First-principles data

compound  space group  system  functional  remark  result
rhombohedral La2Ru3Fe  R-3m, No. 166  -  PBEsol  -  lattice constant a 5.458 Å; lattice constant c 12.44 Å
V3Ru4Zn  R-3m  (11-20) surface, 4.2 Å film  WC  -  work function 4.47 eV
hexagonal LaPd2Ga  P63/mmc, No. 194  (10-10)-oriented surface, 7.6 Å thin film  vdW-DF3-opt1  -  theoretical band gap 0.00 eV
Rh  Fm-3m  Co substituting for Rh, 1 in 27  HSE06  -  density of states within about 0.4 eV of the Fermi level 0.901 states/eV per atom; spin polarisation near the Fermi level 5.88 %; net spin moment of the cell 6.668 μB; largest spin moment on one atom 2.483 μB
monoclinic PtPd2Te4Se2  Cm, No. 8  S on the Se site (S_Se) (next to 3 Pd), 1 of 6 replaced  optB86b-vdW  doubtful: it includes the strain energy of another functional's geometry  substitution energy 0.04 eV
Mg3PdAl  Pmmn  -  rev-vdW-DF2  -  density of states within about 0.4 eV of the Fermi level 0.349 states/eV per atom
monoclinic Cs4Ti3S14  C2/c, No. 15  Hf on the Ti site (Hf_Ti) (8-fold site), 1 of 6 replaced  TPSSh  -  theoretical widest gap near the Fermi level 2.100 eV; theoretical gap between filled and empty levels 2.100 eV
orthorhombic Fe2SnPb3  Fmm2, No. 42  -  r2SCAN  -  volume 22.2 Å³/atom
monoclinic lithium orthotantalate  C2/m, No. 12  (010)-oriented surface, 7.6 Å thin film  PBEsol  -  surface energy 1.59 J/m2
LuCoH3  Cmcm  neutral Co vacancy, 30-atom cell, from the pure elements  r2SCAN+rVV10  -  formation energy 0.79 eV
rhombohedral YTi3O6  R3, No. 146  -  PBEsol  -  volume 11.0 Å³/atom
monoclinic BaPt2Sb2  C2/m, No. 12  (110)-oriented surface, 4.8 Å thin film  PBEsol  -  work function 3.25 eV
hexagonal Sc2Co3Ga  P63/mmc, No. 194  (10-10)-oriented surface, 8.6 Å thin film  r2SCAN  -  work function 3.53 eV
orthorhombic Zr2SSe3  Pmn21, No. 31  -  PET-MAD-S 1.6+D3(BJ) (machine-learned potential)  without LO-TO splitting  highest zone-center phonon frequency 308 cm-1
tetragonal TiPd  P4/mmm, No. 123  Co on the Pd site (Co_Pd), 1 of 16 replaced  SevenNet-0 (machine-learned potential)  -  substitution energy 0.47 eV
triclinic AgCu3In  P-1, No. 2  (001)-oriented surface, 12.1 Å thin film  r2SCAN  -  density of states within about 0.2 eV of the Fermi level 0.364 states/eV per atom
orthorhombic MnZnF4  Pnc2, No. 30  neutral native Mn interstitial (Mn_i), 24-atom supercell  HSE06  not the ground state  largest shift of a host atom 1.454 Å
tetragonal Hf3Si2  P4/mbm, No. 127  neutral vacant Hf site (Va_Hf) (6-fold site), 30-atom supercell  PBEsol  -  density of states within about 0.4 eV of the Fermi level 0.649 states/eV per atom
monoclinic Sc2GaAlN4  Cm, No. 8  B on the Al site (B_Al), 1 of 4 replaced  r2SCAN0  -  theoretical widest gap near the Fermi level 4.272 eV; theoretical gap between filled and empty levels 4.272 eV
hexagonal BaPt2Au3  P6/mmm, No. 191  -  PBEsol  doubtful  density of states within about 0.4 eV of the Fermi level 0.399 states/eV per atom
monoclinic Li3SbNi2O6  C2/m, No. 12  -  r2SCAN+rVV10  -  net magnetic moment 0.33 μB/atom
Ni2Sn3  -  film with its surfaces parallel to the (0001) planes, ca. 11 Å thick, outermost nickel exchanged for gold  PBEsol  -  mean distance to the nearest neighbour 2.528 Å; height between the outermost atoms 10.65 Å; distance from a replaced site to the nearest atom of the rest of the film 2.560 Å
tetragonal BaSr2Sc2O6  I4/mmm, No. 139  (101)-oriented surface, 8.0 Å thin film  HSEsol  doubtful: it includes the strain energy of another functional's geometry  surface energy 0.75 J/m2
tetragonal Sr4Sb2N  I4/mmm, No. 139  -  HISS  -  theoretical band gap 0.00 eV